Simulation summary

[DFT-PBEsol] Ta2W3Mo2 [Fmm2], Nb substituting for W (next to 4 Mo and 4 W), 8.33% Nb: lattice parameter along the a axis = 3.178 Å, unit cell dimension b = 4.520 Å, c lattice constant = 31.35 Å, average distance from the dopant site to its 8 nearest neighbors = 2.740 Å, relative change in volume per atom = 0.381 %
[GFN1-xTB (tight binding)] Ge5Si3 [P3m1], B substituting for Si (site 3 of 3), 1 in 12: theoretical E_LUMO − E_HOMO = 0.000 eV